Computed values

* the gas-phase dissociative electron attachment e⁻ + Ta(NEt)Br3 → Ta(NEt)Br2⁻ + Br: CCSD(T)//ωB97X-D3(BJ) (remark: not checked against measurements; a ground state's spin is unsure) Eth (thermochemical, 0 K) 2.62 eV
* gas-phase ion-pair formation e⁻ + Hnacnac → CH3NC(CH3)CHCCH3⁺ (rearranged) + NHMe⁻ + e⁻, parent molecule: N,N'-dimethyl-2,4-pentanediimine (enamine): CCSD(T)//ωB97X-D3(BJ) (remark: not checked against measurements) Eth (thermochemical, 0 K) 9.14 eV
* gas-phase dissociative electron attachment e⁻ + SiCl3(OiPr) → SiCl3 + OiPr⁻: CCSD(T)//ωB97X-D3(BJ) (remark: not checked against measurements) Eth (thermochemical, 0 K) 3.41 eV
* gas-phase ion-pair formation e⁻ + SiMe3(StBu) → SiMe3⁺ + StBu⁻ + e⁻: CCSD(T)//ωB97X-D3(BJ) (remark: not checked against measurements) Eth (thermochemical, 0 K) 8.06 eV